First-principles data

| compound | space group | theory | result |
|---|---|---|---|
| Au2 In2 Sr1 | I4/mmm | r2SCAN | magnitude of the Au quadrupole coupling constant 150 MHz; highest Au NQR frequency 74.9 MHz |
| Ba1 In4 Pd1 Pt2 | R-3m | r2SCAN | magnitude of the Pd quadrupole coupling constant 2.54 MHz; highest Pd NQR frequency 0.761 MHz; V_zz at the Pt nucleus 2.50 ×10²¹ V/m²; electric field gradient asymmetry η at the platinum nucleus 0.00 |
| Ir1 La1 | Cmcm | r2SCAN | magnitude of the Ir quadrupole coupling constant 368 MHz; highest Ir NQR frequency 185 MHz |
| Ir1 Mo2 Rh9 | P-1 | r2SCAN | magnitude of the Ir quadrupole coupling constant 48.7 MHz; highest Ir NQR frequency 24.5 MHz |
| Au1 Rh1 Ta1 Ti1 | P4mm | r2SCAN | magnitude of the Au quadrupole coupling constant 308 MHz; highest Au NQR frequency 154 MHz |
| Au1 Ni1 Sn4 Sr2 | Amm2 | r2SCAN | magnitude of the Au quadrupole coupling constant 84.6 MHz; highest Au NQR frequency 43.5 MHz |
| Ag1 Au1 La2 Rh1 | P2_1/m | r2SCAN | magnitude of the Au quadrupole coupling constant 284 MHz; highest Au NQR frequency 151 MHz |
| Cu1 Ga1 La6 | I4/mmm | r2SCAN | magnitude of the Ga quadrupole coupling constant 4.66 MHz; highest Ga NQR frequency 2.53 MHz |
| HfAu2Zn | P4/mmm | r2SCAN | magnitude of the Au quadrupole coupling constant 112 MHz; highest Au NQR frequency 55.9 MHz |
| C11H14AuCl4NOS | P-1 | r2SCAN+rVV10 | magnitude of the Au quadrupole coupling constant 26.1 MHz; highest Au NQR frequency 14.9 MHz |
| Ge6 Ir6 La1 | P6/mmm | r2SCAN | magnitude of the Ir quadrupole coupling constant 129 MHz; highest Ir NQR frequency 64.8 MHz |
| NiIr4 | I4/m | r2SCAN | magnitude of the Ir quadrupole coupling constant 87.2 MHz; highest Ir NQR frequency 49.8 MHz |
| Au1 Bi1 Te2 | R-3m | r2SCAN+rVV10 | magnitude of the Au quadrupole coupling constant 517 MHz; highest Au NQR frequency 259 MHz |
| perovskite CaOsO3 | - | r2SCAN | magnitude of the Os quadrupole coupling constant 224 MHz; highest Os NQR frequency 119 MHz |
| SrIrAl | P4/nmm | r2SCAN | magnitude of the Ir quadrupole coupling constant 47.8 MHz; highest Ir NQR frequency 23.9 MHz |
| Ge4 La2 Nb1 Pt3 | P-4m2 | r2SCAN | magnitude of the Nb quadrupole coupling constant 3.99 MHz; highest Nb NQR frequency 0.665 MHz |
| Ca2 Ir1 Mn1 O6 | C2/m | r2SCAN+U | magnitude of the Mn quadrupole coupling constant 7.60 MHz; highest Mn NQR frequency 2.25 MHz; V_zz at the Ir nucleus -15.4 ×10²¹ V/m²; electric field gradient asymmetry η at the iridium nucleus 0.13; magnitude of the Ir quadrupole coupling constant 304 MHz; highest Ir NQR frequency 152 MHz |
| Al2 Co2 Ir2 Mn1 Zr1 | P-4m2 | r2SCAN | magnitude of the Mn quadrupole coupling constant 1.94 MHz; highest Mn NQR frequency 0.583 MHz; electric field gradient asymmetry η at the cobalt nucleus 0.15 |
| Co1 Ir1 Si4 Y2 | Amm2 | r2SCAN | magnitude of the Ir quadrupole coupling constant 164 MHz; highest Ir NQR frequency 82.0 MHz |
| Mo2IrB2 | Immm | r2SCAN | magnitude of the Ir quadrupole coupling constant 93.5 MHz; highest Ir NQR frequency 47.8 MHz; electric field gradient asymmetry η at the boron nucleus 0.39 |
| Ni1 Sb1 Y4 | P2_1/m | r2SCAN | magnitude of the Sb quadrupole coupling constant 132 MHz; highest Sb NQR frequency 39.6 MHz |
| Au1 La1 Sn1 Te3 | Cmcm | r2SCAN+rVV10 | magnitude of the Au quadrupole coupling constant 56.3 MHz; highest Au NQR frequency 30.1 MHz |
| F9 Ir2 Ni1 | P321 | r2SCAN+U | magnitude of the Ir quadrupole coupling constant 336 MHz; highest Ir NQR frequency 168 MHz |
| Pt4 Sc1 Ta1 | C2/m | r2SCAN | magnitude of the Ta quadrupole coupling constant 511 MHz; highest Ta NQR frequency 109 MHz |
| Au1 Ga2 Pd1 | P2_1/m | r2SCAN | magnitude of the Au quadrupole coupling constant 84.7 MHz; highest Au NQR frequency 46.3 MHz |
| Ir1 Sr1 | Cmcm | r2SCAN | magnitude of the Ir quadrupole coupling constant 84.2 MHz; highest Ir NQR frequency 47.9 MHz |
| CuAu2F6 | C2/c | r2SCAN | magnitude of the Au quadrupole coupling constant 334 MHz; highest Au NQR frequency 182 MHz |
| Fe1 Ir1 Rh2 | I4/mmm | r2SCAN | magnitude of the Ir quadrupole coupling constant 68.4 MHz; highest Ir NQR frequency 34.8 MHz |
| ZrAuSn2 | P4/nmm | r2SCAN | magnitude of the Au quadrupole coupling constant 30.0 MHz; highest Au NQR frequency 15.0 MHz |
| Au1 Cu1 Mg3 Y3 Zn1 | P-6 | r2SCAN | magnitude of the Au quadrupole coupling constant 250 MHz; highest Au NQR frequency 125 MHz |
| As2 Ba1 Mg1 | Fmm2 | r2SCAN+rVV10 | magnitude of the Mg quadrupole coupling constant 1.12 MHz; highest Mg NQR frequency 0.336 MHz |
| O3 Os1 Sr1 | C2/m | r2SCAN | magnitude of the Os quadrupole coupling constant 1416 MHz; highest Os NQR frequency 708 MHz |